At the PBEsol level, Sc3Ga2AlN6 [Cm] (+1.6% biaxial strain in the (100) plane, other dimensions held) shows a hole mass (harmonic mean over directions) of 0.776 m_e.
At the rev-vdW-DF2 level, cubic KNbO₃ (-0.8% uniaxial strain along [111]) (remark: doubtful) shows a hole mass (harmonic mean over directions) of 1.477 m_e.
At the LDA (VWN) level, MgCdZnO₃ [P3m1, trigonal] (-2% biaxial strain in the (0001) plane) shows a hole mass (harmonic mean over directions) of 1.015 m_e.
According to PBE, Sr3SnTi2O9 [P4/mmm] (remark: doubtful) has a hole mass (harmonic mean over directions) of 1.205 m_e.
At the PBE level, ZrTi3O8 [C222] (+1.5% uniaxial strain along [010]) (remark: doubtful) shows a hole mass (harmonic mean over directions) of 2.896 m_e.
According to RPBE, Ga₂AlPAs₂ [Imm2, orthorhombic] (+0.5% biaxial strain in the (001) plane) has a hole mass (harmonic mean over directions) of 0.167 m_e, an energy relative to the unstrained cell of 0.406 meV/atom and a mean in-plane stress, positive in tension of 0.548 GPa.
At the PBEsol level, HfSn₃O₈ [P4̄2m, tetragonal] (at 2 GPa) shows a hole mass (harmonic mean over directions) of 1.312 m_e.
At the GLLB-SC level, TaVO₅ [P2₁/m, monoclinic] shows a hole mass (harmonic mean over directions) of 2.841 m_e.